OH-terminated amorphous SiO2 (4.1 OH nm⁻²), band of the Si-O stretch of OH bonded to Si (mixed with the bend of OH bonded to Si; wag of SiH2 bonded to two O; the lower in wavenumber of 2 such; one mode per cell) at the reacting site after the step O-H* + O-SiH3* → (O)2SiH2* + H2 (earlier: SiH3(NiPr2) binds at O-H and loses NiPr2 as HNiPr2), 1.5 nm² cell; r2SCAN+rVV10 (remark: one small patch, and a learned potential made the glass; the product may have lower forms); share of the named motion in the band 26 %
β-Si3N4(0001) surface terminated with 6.0 NH2 and 6.0 NH per nm², band of the wag of NH2 bonded to N (one mode per cell) at the reacting site after the step N-MoF5* + N2H4 → N-MoF4(NHNH2)* + HF (earlier: MoF6 binds at N-H and loses F as HF; one surface proton had also moved), 1.5 nm² cell; r2SCAN+rVV10 (remark: the product may have lower forms); share of the named motion in the band 62 %
clean Ru(0001), band of the skeletal bend at N bonded to two C and two Ru (mixed with the rock of CH3 bonded to N; the higher in wavenumber of 2 such; one mode per cell) at the reacting site before the step SiMe3* → SiMe2* + Me* (earlier: SiMe3(NMe2) dissociates at its bond to NMe2), 1.0 nm² cell; r2SCAN+rVV10; share of the named motion in the band 52 %
clean Si(100)-p(2×2) with buckled dimers, band of the rock of CH3 bonded to Si (mixed with the antisymmetric Si-C stretch of CH3 bonded to Si; the 2nd highest in wavenumber of 3 such; one mode per cell) at the reacting site after the step SiMe3Cl → SiMe3* + Cl*, 1.2 nm² cell; r2SCAN+rVV10 (remark: the product may have lower forms); share of the named motion in the band 56 %
m-HfO2(-111) surface without adsorbates, band of the antisymmetric Mo-Cl stretch of Cl bonded to Hf and Mo (mixed with the skeletal bend at Mo bonded to four Cl and two O; one mode per cell) at the reacting site after the step MoCl5 → MoCl4* + Cl*, 1.3 nm² cell; r2SCAN+rVV10 (remark: the product may have lower forms; less sure, as it couples to atoms that were held); share of the named motion in the band 63 %
hydroxyl-covered (0001) face of alpha-Al2O3 with 15.3 bridged OH groups/nm², band of the skeletal bend at C bonded to O and Ru (mixed with the skeletal bend at Ru bonded to six C and O; the lower in wavenumber of 2 such; one mode per cell) at the reacting site after the step Ru(chd)(CO)3 → Ru(chd)(CO)2* + CO (chd = 1,3-cyclohexadiene), 1.4 nm² cell; r2SCAN+rVV10 (remark: the product may have lower forms; less sure, as it couples to atoms that were held); share of the named motion in the band 43 %
Ir(111), with a quarter layer of O in fcc hollows (2×2), band of the bend of OH bonded to two Ir (mixed with the bend of CH bonded to two C and Ru; the higher in wavenumber of 2 such; one mode per cell) at the reacting site after the step RuCp2 → C10H9Ru* + H* (RuCp2 dissociates at a C-H bond of a ring), 1.0 nm² cell; r2SCAN+rVV10 (remark: the product may have lower forms); share of the named motion in the band 48 %
clean Mo(110), band of the up-and-down vibration of H bonded to three Mo (mixed with the in-plane vibration of H bonded to three Mo; one mode per cell) at the reacting site before the step NMe2* + H* → HNMe2 (earlier: HNMe2 dissociates at a bond to H), 1.1 nm² cell; r2SCAN+rVV10; share of the named motion in the band 64 %